Compound; Space group; System; Functional; Remark; Result
Y2Pt2Ga; #127; -; DFT-r2SCAN; -; density of states N(E) averaged over approximately EF ± 0.4 eV 0.616 states/eV per atom
Sc2C (discandium carbide); #164; -; MN12-SX; -; density of states N(E) averaged over approximately EF ± 0.4 eV 0.629 states/eV per atom
CaNi4Ga8; #12; platinum substitutional on nickel (PtNi), site fraction 1/8; r2SCAN+rVV10; -; density of states N(E) averaged over approximately EF ± 0.4 eV 0.334 states/eV per atom
Ti3V2CN4; I4mm; neutral Ti vacancy (site 3 of 3), 50-atom cell; HSE03; -; density of states N(E) averaged over approximately EF ± 0.4 eV 0.393 states/eV per atom
HfTi3VN5; #8; neutral vanadium antisite on the titanium site (site 3 of 3), simulation box of 30 atoms; r2SCAN+D3(BJ); -; density of states N(E) averaged over approximately EF ± 0.4 eV 0.398 states/eV per atom
Sc2NbB6; #191; carbon substitutional on boron (CB), doped with 16.7% carbon; r2SCAN-L; doubtful: the average over energy may be far from the value at the Fermi level itself, and can even change the other way; density of states N(E) averaged over approximately EF ± 0.4 eV 0.140 states/eV per atom
Ti6WIr5; #65; neutral iridium monovacancy (VIr) (site 1 of 3), simulation box of 36 atoms; r2SCAN+SOC; -; density of states N(E) averaged over approximately EF ± 0.4 eV 0.650 states/eV per atom
ScFe2Al4; #139; germanium substitutional on aluminum (GeAl), site fraction 1/16; HSEsol; -; "density of states N(E) averaged over approximately EF ± 0.4 eV 0.367 states/eV per atom; spin polarization near EF -17.09 %; total spin magnetic moment of the cell 18.8 μB; maximum site-projected spin moment 2.791 μB"
Pt5Se6Te4; P3m1; -; rVV10; -; density of states N(E) averaged over approximately EF ± 0.4 eV 0.360 states/eV per atom
TaNb2Ge6; #21; bismuth substitutional on germanium (BiGe) (next to 5 Ge, 2 Nb and 3 Ta), doped with 16.7% bismuth; DFT-PBEsol; -; density of states N(E) averaged over approximately EF ± 0.4 eV 0.388 states/eV per atom
Cu3Sn; #194; indium substitutional on copper (InCu), site fraction 1/18; r2SCAN+SOC; -; density of states N(E) averaged over approximately EF ± 0.4 eV 0.234 states/eV per atom
Hf3Ti2NbCoSb2; #38; -; OFR2; -; "density of states N(E) averaged over approximately EF ± 0.4 eV 0.718 states/eV per atom; energy relative to the composition-weighted average of Hf3Ti3CoSb2 and Hf3Nb3CoSb2 in their P-62m forms -5.160 meV per atom"
MoWSi2Ge2; #65; -; optPBE-vdW; -; density of states N(E) averaged over approximately EF ± 0.4 eV 0.188 states/eV per atom
Ti3TaC; C2/m; neutral C vacancy, 30-atom cell; DFT-HSE06; -; density of states N(E) averaged over approximately EF ± 0.4 eV 0.683 states/eV per atom
ZrNiSi; #62; neutral phosphorus interstitial (P_i), simulation box of 24 atoms; DFT-HSE06; -; density of states N(E) averaged over approximately EF ± 0.4 eV 0.312 states/eV per atom
Cr4AuGeC2; P-6m2; Co substituting for Cr (site 2 of 2), 1 in 16; DFT-PBEsol; -; "density of states N(E) averaged over approximately EF ± 0.4 eV 0.984 states/eV per atom; spin polarization near EF 1.80 %; total spin magnetic moment of the cell 3.063 μB; maximum site-projected spin moment 0.815 μB"
Zn7Al; #187; indium substitutional on zinc (InZn) (site 3 of 3), site fraction 1/21; mTASK; -; density of states N(E) averaged over approximately EF ± 0.4 eV 0.216 states/eV per atom
L10 CoPt; P4/mmm; Au substituting for Co, 1 in 16; r2SCAN+rVV10; doubtful: the cells may be in different spin or electronic states, so their differences needn't come from the stated change; "density of states N(E) averaged over approximately EF ± 0.4 eV 0.734 states/eV per atom; spin polarization near EF -58.41 %"
Sc7Ge2Te2; Imm2; neutral Te-on-Ge antisite, 33-atom cell; r2SCAN+SOC; -; density of states N(E) averaged over approximately EF ± 0.4 eV 0.885 states/eV per atom
HfSeTe; #1; neutral hafnium monovacancy (VHf) (site 1 of 5), simulation box of 30 atoms; mBEEF; -; density of states N(E) averaged over approximately EF ± 0.4 eV 0.275 states/eV per atom
Hf6TiN7; #148; -; DFT-r2SCAN; doubtful; density of states N(E) averaged over approximately EF ± 0.4 eV 0.336 states/eV per atom
Y4SnPTe2; #10; -; DFT-HSE06; -; density of states N(E) averaged over approximately EF ± 0.4 eV 0.257 states/eV per atom
A15 niobium-germanium; -; -; optB88-vdW; -; density of states N(E) averaged over approximately EF ± 0.4 eV 1.112 states/eV per atom
Ba2TiFeO6; #225; neutral titanium monovacancy (VTi), simulation box of 40 atoms; r2SCAN+rVV10; -; "density of states N(E) averaged over approximately EF ± 0.4 eV 0.385 states/eV per atom; spin polarization near EF -5.34 %; total spin magnetic moment of the cell 12.21 μB; maximum site-projected spin moment 2.537 μB"
K3ScTa2O9; #164; -; r2SCAN+D3(BJ)-ATM; -; density of states N(E) averaged over approximately EF ± 0.4 eV 0.550 states/eV per atom
Ti2NbAl9; #71; -; DFT-PBEsol; -; density of states N(E) averaged over approximately EF ± 0.4 eV 0.367 states/eV per atom
Ni3Si (trinickel silicide); #194; -; DFT-PBEsol; -; density of states N(E) averaged over approximately EF ± 0.4 eV 0.782 states/eV per atom
V6MoRu; #123; -; BEEF-vdW; -; density of states N(E) averaged over approximately EF ± 0.4 eV 1.071 states/eV per atom
Cr; Pm-3n; Co substituting for Cr (12-fold site), 1 in 32; BEEF-vdW; -; density of states N(E) averaged over approximately EF ± 0.4 eV 0.927 states/eV per atom
CaAgAl6; P4/mmm; -; r2SCAN+SOC; -; density of states N(E) averaged over approximately EF ± 0.4 eV 0.227 states/eV per atom
Ba2Ag3In4Ga; #21; magnesium substitutional on indium (MgIn) (site 3 of 3), site fraction 1/12; DFT-HSE06; -; density of states N(E) averaged over approximately EF ± 0.4 eV 0.463 states/eV per atom
CaMg2Au2; #123; -; DFT-HSE06; -; density of states N(E) averaged over approximately EF ± 0.4 eV 0.388 states/eV per atom